Computed values

| Compound | Space group | Case | Method | Remark | Result | observed |
|---|---|---|---|---|---|---|
| Sr2Cu | I4/mcm | (101) surface, 5.1 Å film | HSEsol | - | density of states within about 0.2 eV of the Fermi energy 0.717 states/eV per atom | - |
| Ca2Mg5Y | I4/mmm | (100) facet, 8.0 Å thick film | r²SCAN | - | mean nearest-neighbour distance 3.196 angstrom; film thickness t from the outermost nuclear positions 5.741 angstrom; minimum interatomic distance 3.044 angstrom | - |
| In6N2P3As | Cm | neutral P vacancy (site 1 of 2), 36-atom cell, μi = μi(pure element) | HSE06 | doubtful: it includes the strain energy of another functional's geometry | E_form 1.84 eV | - |
| Cu6ZnO8 | Fm-3m | - | r²SCAN | - | unit-cell parameter a 9.024 angstrom; theoretical density 5.195 g/cm3; mean nearest-neighbour distance 1.905 angstrom; avg. distance from Cu to its 4 NNs 1.883 angstrom | - |
| Hf2ScRh2In3 | Ama2 | - | r²SCAN | - | formation energy -0.70 eV/atom | - |
| Rb2InBiI6 | R3 | Br-for-I substitution (site 2 of 2), sublattice concentration 1/24 | r²SCAN | - | substitutional energy -0.41 eV | - |
| MnNi5 | P-62m | - | PET-OMat-S (machine-learned potential) | - | frequency of the lowest Γ-point optical mode (negative values denote imaginary frequencies) 141.1 cm⁻¹ | - |
| Cr23C6 | Fm-3m | - | LDA | - | density of states within about 0.4 eV of the Fermi energy 0.859 states/eV per atom | - |
| K2BeO2 | P21/c | Cl-for-O substitution (next to 1 Be), sublattice concentration 1/16 | HSE06 | - | theoretical widest gap in the density of states around EF 3.834 eV; theoretical energy gap between occupied and unoccupied states 0.000 eV | - |
| Pb4S3Se | Fmm2 | neutral S-on-Se antisite defect, 32-atom supercell | GGA-PBEsol | - | theoretical energy gap between occupied and unoccupied states 0.173 eV | - |
| Hf2Ni3 | Cmce | - | HSE06 | - | density of states within about 0.4 eV of the Fermi energy 0.666 states/eV per atom | - |
| CaPtP | Pmc21 | - | r²SCAN | - | unit-cell parameter a 4.354 angstrom; unit-cell parameter b 8.324 angstrom; unit-cell parameter c 6.531 angstrom | - |
| Na4UO5 | I4/m | (001) facet, 4.6 Å thick film | PBEsol+U | - | E_vac − E_VBM 4.35 eV | - |
| Hg2Zn5S6Te | R3m | F-for-S substitution (site 2 of 6), sublattice concentration 1/18 | r²SCAN | doubtful: the moment doesn't fit the electron count, so bands are partly filled on this k-mesh | total magnetic moment per cell 0.556 μ_B; maximum atom-resolved spin moment 0.043 μ_B | - |
| Cd6Zn6S9TeSe2 | P31m | - | rev-vdW-DF2 | - | direction-averaged hole mass mh (harmonic mean) 0.288 m₀ | - |
| CrMnAl2 | P4mm | (110) facet, 10.2 Å thick film | GGA-PBEsol | - | surface energy γ 2.09 J/m2 | - |
| Cd3HgSeS3 | Amm2 | - | PET-OMat-S (machine-learned potential) | - | compression modulus 50 GPa | - |
| silver gallium selenide | P-4m2 | neutral Ar interstitial, 32-atom supercell | r²SCAN | - | theoretical widest gap in the density of states around EF 0.390 eV; theoretical energy gap between occupied and unoccupied states 0.390 eV | undoped AgGaSe2 (chalcopyrite, I-42d): band gap = 1.8 eV (298 K) |
| Ba3SnCl2 | - | (010) film, about 10 Å thick (on the ordered crystal's own axes), with Ca for the outermost Ba | BLYP | - | E_vac − E_VBM 2.30 eV | - |
| V6FeIr | Pm-3 | Co-for-Fe substitution, sublattice concentration 1/4 | r²SCAN | - | density of states within about 0.4 eV of the Fermi energy 0.725 states/eV per atom | - |
| FeCo3Ga2 | P4/mmm | (110) facet, 4.0 Å thick film | HSE12s | doubtful: the cells may be in different spin or electronic states, so their differences needn't come from the stated change | net spin moment 1.52 μB per atom | - |
| ZrTiPd2 | - | (110) film, about 13 Å thick (on the ordered crystal's own axes) | HISS | - | E_vac − EF 3.82 eV | - |
| Cs2Pb2STe2 | C2/m | (010) facet, 13.1 Å thick film | r2SCAN+SOC | doubtful: it includes the strain energy of another functional's geometry | surface energy γ 0.17 J/m2 | - |
| Ta2Al | I41/amd | (001) surface, 6.5 Å film | GGA-PBEsol | - | density of states within about 0.2 eV of the Fermi energy 0.765 states/eV per atom | - |
| Ta6Nb5 | C2/m | (100) facet, 17.6 Å thick film | r²SCAN | - | density of states within about 0.2 eV of the Fermi energy 1.221 states/eV per atom | - |
| V2PdAgS4 | P-3m1 | (11-20) facet, 7.8 Å thick film | r2SCAN+rVV10 | - | density of states within about 0.2 eV of the Fermi energy 0.395 states/eV per atom; near-EF spin polarization -24.38 %; maximum atom-resolved spin moment 1.949 μ_B | - |
| Sr2LaTaO6 | P21/c | Ca-for-La substitution, sublattice concentration 1/4 | r²SCAN | - | substitutional energy 3.22 eV | - |
| CoPt3Ni2Al5Cd | P1 | widely separated impurity pair | GGA-PBEsol | not the ground state; doubtful: the cell, or its vacuum, may be too small for this result | pair interaction energy E_int (negative values indicate attraction) 0.082 eV | - |
| Sc6N5 | C2/m | neutral N vacancy (site 1 of 3), 33-atom supercell | r²SCAN | - | density of states within about 0.4 eV of the Fermi energy 0.263 states/eV per atom | - |
| Ru2NiCuAl4 | I4mm | (100) facet, 10.0 Å thick film | HSE06 | - | E_vac − EF 4.94 eV | - |
| La2Fe2GeSi | P4mm | neutral Fe vacancy, 24-atom supercell | vdW-DF-C09 | - | density of states within about 0.4 eV of the Fermi energy 0.927 states/eV per atom | - |
| δ-Pd2Al3 | P-3m1 | - | PET-OMat-S (machine-learned potential) | - | formation energy -0.78 eV/atom | - |